First-principles data

compound	symmetry	case	theory	remark	reflectance (589 nm) [%]	extinction coefficient k at 589 nm	extinction coefficient k at 193 nm
Ta2TiWCo8	P-4m2	at 8 GPa	PBEsol	doubtful: two programs disagree under PBEsol	64.06	4.030	2.509